{"formula": "bare Mo(110) surface", "case": "surface Mo atom (bonded to 10 Mo, and to O of the adsorbate; level with the adsorbate-free surface's top heavy atom; one of 3 alike) beside intact adsorbed OH, adsorbed at an areal density of 0.89/nm²", "xc": "PBEsol ΔSCF on r2SCAN+rVV10 geometries", "Fermi-referenced Mo 3d5/2 XPS binding energy calibrated to a single measured peak [eV]": 227.82, "Mo 3d5/2 chemical shift referenced to the substrate's own Mo 3d5/2 line [eV]": -0.07}